At the rev-vdW-DF2//r2SCAN+rVV10 level, HfCp(NMe2)3 adsorbed on dried amorphous SiO2, with strained, exposed Si and 1.4 free OH per nm² (not dissociated, surface concentration 0.69E14 cm-2) (remark: the same calculation in r2SCAN+rVV10 missed its lab check; partly dissociated, with a bond stretched by over 18%; one small patch, and a learned potential made the glass; the surface is metastable, as it has a lower form) shows an adsorption energy (negative if bound) of -3.19 eV.
At the ωB97M-V//r2SCAN+rVV10 level, NH on clean α-Al$_{2}$O$_{3}$(0001) (not dissociated, surface concentration 0.73E14 cm-2) (remark: not checked against measurements) shows an adsorption energy (negative if bound) of -1.68 eV.
At the RPBE-D3//r2SCAN+rVV10 level, SiMe3(NEt2) adsorbed on β-Si3N4(0001) with 6.0 F and 6.0 NH per nm² (coverage 0.67 per nm², intact) (remark: not checked against measurements) shows an adsorption energy (negative if bound) of -0.54 eV.
According to rev-vdW-DF2//r2SCAN+rVV10, HfCl4 adsorbed on GaN(0001), with NH2 on three in four of the top Ga atoms and NH3 on the rest (coverage 0.95 per nm², intact) (remark: not checked against measurements; the slab has an unscreened polarization field) has an adsorption energy (negative if bound) of -1.30 eV.
At the ωB97M-V//r2SCAN+rVV10 level, SiH4 adsorbed on fluorinated anatase TiO2(101), with 5.2 terminal F and 5.2 bridging F per nm² (coverage 0.86 per nm², intact) (remark: not checked against measurements) shows an adsorption energy (negative if bound) of -0.20 eV.
At the r2SCAN+rVV10 level, GeCl4 adsorbed on bare Si(100), with buckled dimers (p(2×2)) (coverage 0.85 per nm², intact) (remark: this method missed its lab check; at best metastable, as a reacted form is lower in r2SCAN+rVV10) shows an adsorption energy (negative if bound) of -0.46 eV.
At the HSE06-D3//r2SCAN+rVV10 level, SiH3(NMe2) adsorbed on bare MgO(100) (not dissociated, surface concentration 0.71E14 cm-2) (remark: not checked against measurements) shows an adsorption energy (negative if bound) of -1.54 eV.
At the rev-vdW-DF2 level, SiMe3(NMe2) adsorbed on Mo(110), with half a layer of O in threefold hollows (2×1) (not dissociated, surface concentration 0.89E14 cm-2) (remark: not checked against measurements) shows an adsorption energy (negative if bound) of -0.73 eV.
At the r2SCAN+rVV10 level, HNMe2 adsorbed on bare Ge(100), with buckled dimers (p(2×2)) (not dissociated, surface concentration 0.78E14 cm-2) (remark: this method missed its lab check) shows an adsorption energy (negative if bound) of -1.63 eV.
According to RPBE//rev-vdW-DF2, RuCp2 adsorbed on Ru(0001) precovered with 1.3 (Cp) per nm² (1.59 nm² cell) (remark: the same calculation in rev-vdW-DF2 missed its lab check on clean surfaces) has an adsorption energy E$_{ads}$ (negative = bound) of 0.32 eV.
According to rev-vdW-DF2, CF$_{4}$ on the 0.5 ML threefold-O (2×1) precovered W(110) surface (not dissociated, surface concentration 0.88E14 cm-2) (remark: not checked against measurements) has an adsorption energy (negative if bound) of -0.17 eV.
According to ωB97M-V//r2SCAN+rVV10, atomic F adsorbed on hydroxylated monoclinic HfO2(001), with 7.6 bridging OH per nm² (coverage 0.95 per nm²) (remark: not checked against measurements; a bond of the surface opens) has an adsorption energy (negative if bound) of -2.31 eV and an energy of adsorption from half an isolated F$_{2}$ molecule of -1.50 eV.